Computed values

Compound & Symmetry & System & Functional & Remark & Result \\
\hline
RuCu8 & I4/mmm & at 12 GPa & r2SCAN+SOC & - & density of states within about 0.2 eV of the Fermi level 0.603 states/eV per atom \\
LaTiPd2Zn & I-4m2 & - & r2SCAN+rVV10 & - & density of states within about 0.2 eV of the Fermi level 1.114 states/eV per atom \\
tetragonal Fe1 Sb2 & No. 140 & in the unit cell of FeBi$_{2}$ & PBEsol & - & density of states within about 0.2 eV of the Fermi level 0.878 states/eV per atom; spin polarisation near the Fermi level -54.26 %; largest spin moment on one atom 2.589 μB \\
Ga2Al2N3Sb & Cm & - & PBEsol & - & density of states within about 0.2 eV of the Fermi level 0.198 states/eV per atom \\
tetragonal Ag1 Hf3 & No. 123 & - & HSE06 & - & density of states within about 0.2 eV of the Fermi level 0.548 states/eV per atom; shear modulus (Hill average) 56.53 GPa; Young's modulus (Hill average) 144.2 GPa; elastic constant C11 193.3 GPa; elastic constant C12 53.37 GPa; elastic constant C13 79.35 GPa \\
tetragonal Al2 Cu1 Y1 Zn1 & No. 107 & - & r2SCAN & - & density of states within about 0.2 eV of the Fermi level 0.347 states/eV per atom \\
Zr2MoAu & P4/mmm & +0.75% shear strain between [100] and [001] & WC & - & density of states within about 0.2 eV of the Fermi level 0.795 states/eV per atom; mean Fermi velocity 3.950 10⁵ m/s; energy relative to the unstrained cell 0.117 meV/atom; shear stress 0.297 GPa \\
cubic Ga1 Pd2 Zr1 & No. 225 & - & TM & - & density of states within about 0.2 eV of the Fermi level 0.663 states/eV per atom; mean Fermi velocity 3.734 10⁵ m/s \\
tetragonal Co1 Ta2 & No. 140 & (110) plane strained biaxially by -2% & vdW-DF-cx & doubtful: the average over energy may be far from the value at the Fermi level itself, and can even change the other way & density of states within about 0.2 eV of the Fermi level 0.833 states/eV per atom \\
TaZnGaSi & I-4m2 & - & HISS & - & density of states within about 0.2 eV of the Fermi level 0.292 states/eV per atom; mean Fermi velocity 5.175 10⁵ m/s; shear modulus (Hill average) 98.79 GPa; Young's modulus (Hill average) 244.8 GPa; elastic constant C11 278.4 GPa; elastic constant C12 152.8 GPa \\
Rh7Ga & Fm-3m & +2.4% uniaxial strain along [001] & r2SCAN+rVV10+SOC & - & density of states within about 0.2 eV of the Fermi level 1.010 states/eV per atom; energy relative to the unstrained cell 6.631 meV/atom; uniaxial stress, positive in tension 6.288 GPa \\
hcp Ag & No. 194 & (11$\bar{2}$0) plane strained biaxially by +2% & v2-sregTM & - & density of states within about 0.2 eV of the Fermi level 0.284 states/eV per atom; mean Fermi velocity 13.51 10⁵ m/s \\
hexagonal InFeO$_{3}$ & No. 194 & pressurized to 6 GPa & PBEsol & not the ground state & density of states within about 0.2 eV of the Fermi level 0.655 states/eV per atom; spin polarisation near the Fermi level -83.78 %; largest spin moment on one atom 2.265 μB \\
In2NAs & P-4m2 & - & LDA & - & density of states within about 0.2 eV of the Fermi level 0.196 states/eV per atom; mean Fermi velocity 2.956 10⁵ m/s \\
tetragonal P1 Pd5 Sn1 & No. 123 & - & HSEsol & - & density of states within about 0.2 eV of the Fermi level 0.366 states/eV per atom \\
tetragonal Al2 In1 Rh1 & No. 119 & - & SCAN & - & density of states within about 0.2 eV of the Fermi level 0.538 states/eV per atom; mean Fermi velocity 4.039 10⁵ m/s \\